DFT results

orthorhombic La5Th3Ge6 (001) (space group No. 38), another cut; r2SCAN; surface energy per unit area: 0.91 J m⁻²
α-aluminum trifluoride (01-12); r2SCAN; surface energy per unit area: 1.07 J m⁻²
HoScRe3Os (space group P63mc), (0001) surface; r2SCAN; surface energy per unit area: 2.50 J m⁻²
monoclinic Fe2Pd5Pt2 (310) (space group No. 12); r2SCAN; surface energy per unit area: 1.66 J m⁻²
monoclinic Ca4Hf3Ta2N10 (151) (space group No. 12); r2SCAN; surface energy per unit area: 1.05 J m⁻²
hexagonal PtCu (0001) (space group No. 187); r2SCAN; surface energy per unit area: 1.64 J m⁻²
monoclinic CeSn3O8 (21-1) (space group No. 13); r2SCAN; surface energy per unit area: 1.30 J m⁻²
Ni3ZnN (space group Pm-3m), (100) surface, no spin; PBEsol; surface energy per unit area: 1.64 J m⁻²
hexagonal Ba2Ir (10-13) (space group No. 194); r2SCAN+rVV10; surface energy per unit area: 0.30 J m⁻²
monoclinic Li3Zn2Be2Al3S10 (102) (space group No. 4); r2SCAN; surface energy per unit area: 0.39 J m⁻²
Sr2MgTeO6 (space group I4/m), (112) surface; r2SCAN; surface energy per unit area: 1.43 J m⁻²
orthorhombic LaI2Cl (010) (space group No. 63); r2SCAN+rVV10; surface energy per unit area: 0.09 J m⁻²
trigonal Au2Zn (01-12) (space group No. 164); r2SCAN; surface energy per unit area: 0.77 J m⁻²
tetragonal triiron aluminide (110) (space group No. 123); r2SCAN; surface energy per unit area: 2.15 J m⁻²
trigonal NaYZn2S4 (01-13) (space group No. 164); r2SCAN+rVV10; surface energy per unit area: 0.67 J m⁻²
Ba6Pd5 (space group R-3), (11-20) surface; r2SCAN; surface energy per unit area: 0.46 J m⁻²
rhombohedral Zr3Ni6Al2 (01-18) (space group No. 166), no spin; r2SCAN; surface energy per unit area: 1.96 J m⁻²
monoclinic NaSrScMoO6 (110) (space group No. 7); r2SCAN; surface energy per unit area: 1.11 J m⁻²
monoclinic AgNi2O4 (111) (space group No. 10); r2SCAN; surface energy per unit area: 0.78 J m⁻²
CuScS2 (space group C2/m), (100) surface; r2SCAN; surface energy per unit area: 0.43 J m⁻²
tetragonal BeIn2S4 (100) (space group No. 82); r2SCAN; surface energy per unit area: 0.54 J m⁻²
tetragonal CsSr2LaMg8Al8N16 (310) (space group No. 87), another cut; r2SCAN (remark: may be polar); surface energy per unit area: 1.35 J m⁻²
NaLiGd2Si4N8 (space group Pca21), (012) surface; r2SCAN (remark: may be polar); surface energy per unit area: 1.80 J m⁻²
orthorhombic Pt3AgSn4 (130) (space group No. 64); r2SCAN; surface energy per unit area: 0.98 J m⁻²